Simulation summary

r²SCAN+rVV10 run on vacuum-separated ZrO2 (101) slab containing 6 cation planes and constructed from the non-centrosymmetric orthorhombic structure (space group Pca2_1), polarized along c, with OH⁻ and H⁺ bound to the positive and negative surfaces respectively, each at a coverage of 1 per 37 Å² (remark: not checked against measurements) finished: avg. O bond length (O CN = 2, positive polar face) = 2.03 Å, mean Bader charge of 2-coordinate oxygen at the positively polarised face = -1.28 e, avg. O bond length (O CN = 3, positive polar face) = 2.18 Å, mean Bader charge of 3-coordinate oxygen at the positively polarised face = -1.33 e, mean bond length ⟨d⟩ between OH and its 2 cation neighbours on the face with positive bound charge = 2.23 Å, average Bader charge of OH coordinated to 2 cations on the positively polarized surface = -0.71 e
r²SCAN+rVV10 run on vacuum-separated Hf0.5Zr0.5O2 (001) slab containing 7 cation planes and constructed from the non-centrosymmetric orthorhombic structure (space group Pca2_1), polar axis: c, ordering: alternate Hf and Zr planes, adsorbates: none, face labels: by as-cut polarization (remark: not checked against measurements; the film left that phase as it relaxed, and what it became depends on the search) finished: mean d(M–O_2c) at the P⁻ surface = 2.03 Å, ⟨q_Bader⟩ of O bound to 2 cations at the P− face = -1.28 e, mean d(M–O_3c) at the P⁻ surface = 2.06 Å, ⟨q_Bader⟩ of O bound to 3 cations at the P− face = -1.28 e, mean d(M–O_4c) at the P⁻ surface = 2.24 Å, ⟨q_Bader⟩ of O bound to 4 cations at the P− face = -1.37 e
r²SCAN+rVV10 run on vacuum-separated HfO2 (001) slab containing 4 cation planes and constructed from the non-centrosymmetric orthorhombic structure (space group Pca2_1), polarized along c, with OH⁻ and H⁺ bound to the positive and negative surfaces respectively, each at a coverage of 1 per 26 Å² (remark: not checked against measurements) finished: mean d(M–O_2c) at the P⁻ surface = 2.00 Å, ⟨q_Bader⟩ of O bound to 2 cations at the P− face = -1.25 e, mean d(M–O_3c) at the P⁻ surface = 2.15 Å, ⟨q_Bader⟩ of O bound to 3 cations at the P− face = -1.35 e, mean distance from OH to its 2 neighboring cations at the surface with negative polarization charge = 2.17 Å, mean net charge from Bader analysis of OH with 2 cation neighbours on the polarisation's negative face = -0.67 e